Simulation summary

1. substrate-free Hf0.5Zr0.5O2 film 2 cation layers thick, cut parallel to the (001) plane of the monoclinic P21/c crystal, interleaved Hf and Zr planes, each face modified by 2 replacement(s) of one O with 2 F per 27 Å² cell: r2SCAN+rVV10 (remark: not checked against measurements) mean bond length of F bound to 1 cation (at the face with the lower vacuum level) 1.89 Å, mean Bader charge of F bound to 1 cation (at the face with the lower vacuum level) -0.65 e, average metal–fluorine bond distance for F bonded to 2 cations on the side with the lower vacuum level 2.10 Å, ⟨q_Bader⟩ of F bound to 2 cations at the lower-E_vac surface -0.74 e, average metal–oxygen bond distance for O bonded to 3 cations on the side with the lower vacuum level 2.10 Å, ⟨q_Bader⟩ of O bound to 3 cations at the lower-E_vac surface -1.30 e